At the HSE06 on r2SCAN geometries level, an O atom (bonded to 1 In and 2 Ga at 1.90 to 2.12 Å) in amorphous In-Ga-O with In:Ga = 3:1 (pristine, quenched model 1) (remark: such values missed their lab check; a learned potential made the glass) shows a ¹⁷O QCC (C_Q) of 4.90 MHz.